DFT results

B3LYP-D4/C-PCM with 12 explicit outer waters predicts that [Ge(H$_3$SiO$_4$)$_2$(OH)$_2$] in aqueous solution (tetrahedral, singlet, ligand bound by 2 O, protonated at O ×6; ligand, in any protonation state: silicate) has a mean germanium–ligand oxygen bond length of 1.764 Å, a d$_{avg}$(Ge–OH) of 1.762 Å, a number of H-bonds donated to outer-shell waters of 7 and a number of H-bonds accepted by the solute from the outer waters of 4.